Calculated properties

1. ScVB4 [P6/mmm]: r²SCAN resistivity at 300 K 10.8 μΩ cm
2. ReMoTaCsTe$_3$ [P2$_1$/m]: r²SCAN resistivity at 300 K 203.8 μΩ cm
3. Hf2AlC MAX phase [P63/mmc]: r²SCAN resistivity at 300 K 15.7 μΩ cm
4. RuRh3Be16Al4 [P3m1]: PBEsol resistivity at 300 K 20.8 μΩ cm
5. Zr$_2$ScN$_3$ [P$\bar{3}$m1]: r²SCAN resistivity at 300 K 17.1 μΩ cm
6. V$_4$TiB$_6$ [Cmmm]: r²SCAN resistivity at 300 K 13.4 μΩ cm
7. CsPt9CuSiAs2 [Amm2]: PBEsol resistivity at 300 K 35.4 μΩ cm
8. Ga$_5$CuHf$_2$ [P4/mmm]: r²SCAN resistivity at 300 K 10.8 μΩ cm
9. LaPtSi2 [Cmcm]: r²SCAN resistivity at 300 K 19.4 μΩ cm
10. SrSi$_2$ [P6$_3$/mmc]: r²SCAN resistivity at 300 K 24.4 μΩ cm
11. Au$_2$Ag$_3$Rb [Cmcm]: r²SCAN resistivity at 300 K 21.2 μΩ cm
12. ZrSi [I4$_1$/amd]: r²SCAN resistivity at 300 K 16.9 μΩ cm [experiment: ZrSi (B27, Pnma): resistivity = 49.4 μΩ cm]
13. Ni9In6Ga2Sn [P6/mmm]: r²SCAN resistivity at 300 K 8.1 μΩ cm
14. Zr$_5$RbN$_6$ [P$\bar{3}$m1]: r²SCAN resistivity at 300 K 69.5 μΩ cm
15. Co$_2$LuSi$_2$ [P4/nmm]: r²SCAN resistivity at 300 K 52.1 μΩ cm
16. Al$_9$InNi$_6$Tb$_2$ [P6/mmm]: PBEsol resistivity at 300 K 13.5 μΩ cm
17. Mo$_2$NbTaC$_2$N$_2$ [Pmm2]: r²SCAN resistivity at 300 K 18.2 μΩ cm
18. Au$_4$Li [I4/m]: r²SCAN resistivity at 300 K 6.6 μΩ cm
19. Ag$_5$Ca [F$\bar{4}$3m]: r²SCAN resistivity at 300 K 12.4 μΩ cm
20. Sc4AsSe3 [I4/mmm]: PBEsol resistivity at 300 K 26.6 μΩ cm
21. Zr$_2$CBr$_2$ MXene: PBEsol resistivity at 300 K 47.9 μΩ cm
22. Zr2BeBN [R3m]: PBEsol resistivity at 300 K 11.7 μΩ cm
23. Cu$_2$Dy$_2$Ge$_3$ [Cmcm]: r²SCAN resistivity at 300 K 36.3 μΩ cm
24. FeBe4Al [F-43m]: r²SCAN resistivity at 300 K 22.6 μΩ cm